Formula	System	Theory	Remark	Result
amorphous 2:2:1 indium-gallium-zinc oxide	O atom (bonded to 2 Ga and 1 Zn; 2.80 Å from the defect) at interstitial H (charge -1; as H on metal; nearest metals Zn at 1.6 Å, In at 1.9 Å, In at 3.0 Å, Zn at 3.3 Å and Zn at 3.3 Å)	r²SCAN	such values missed their lab check; a learned potential made the glass; usually not the lowest form at this charge; includes a lasting rearrangement of the glass	electric quadrupole coupling constant C_Q of the O-17 nucleus -4.88 MHz; quadrupolar asymmetry parameter ηQ 0.68
gas-phase reaction AlH2(CH3) → AlH + CH4	-	transition-state theory on ωB97M(2)//PBE0-D3(BJ) with Lindemann falloff	the same calculation in ωB97M-V missed its lab check on main-group rates	log₁₀ of the unimolecular rate constant k_uni (s⁻¹) at 300 °C in 100 Pa of N₂ -16.0
asymmetric 41.0° grain boundary (1 -11 7)/(3 -3 1) (Σ57) in CsCl-type RuAl	-	GGA-PBEsol	not checked against measurements	grain boundary formation energy 1.8 J m⁻²
a-InGaO (In:Ga = 1:2)	O atom (bonded to 1 In and 2 Ga; 3.25 Å from the defect) at an O vacancy (charge +2; the missing O was bonded to 1 In and 2 Ga; nearest metals Ga at 1.7 Å, Ga at 1.9 Å, In at 2.2 Å, In at 3.2 Å and Ga at 3.5 Å)	r²SCAN	such values missed their lab check; a learned potential made the glass	electric quadrupole coupling constant C_Q of the O-17 nucleus 6.28 MHz; quadrupolar asymmetry parameter ηQ 0.14
bilayer of MoSSe (S-Mo-Se from the bottom) on WSe2 sliding from AbA BaB to AbA CbC stacking	sites lettered from the bottom, anions in capitals, strained to a common lattice	HSE06-D3(BJ) on r2SCAN+rVV10 geometries	not checked against measurements	change in the potential step ΔV = V(vacuum above) − V(vacuum below) -11.5 mV; switchable 2D polarisation (half the magnitude of the change in vertical dipole per unit area) 0.051 pC/m
the gas-phase dissociation GeMeI → GeMe + I	-	B2GP-PLYP-D3(BJ)//ωB97X-D3(BJ)	not checked against measurements	ΔE_diss(0 K) 2.93 eV
isolated gold adatom on an unsupported 2H-WSe₂ monolayer	-	rev-vdW-DF2	its spin or shape changed in this method; not checked against measurements	E_f(q = 0), μ_Au = μ(fcc Au) 2.50 eV
Ir(111)-(2×2)-O (θ = 1/4, fcc sites)	W atom (in C4O4W; bonded to 4 C, and to O and 2 Ir of the surface) of reacted W(CO)6 (split into C4O4W (on Ir and O) and 2 × CO (on Ir)), coverage 0.98 per nm²	PBEsol ΔSCF on r2SCAN+rVV10 geometries	its lab check passed, but had no case like this; its calibration, in a metal, may not carry over; other products may be lower; less sure for a transition metal in a compound	binding energy of the W 4f7/2 photoemission line (zero at the Fermi level, calibrated using one measured line) 31.02 eV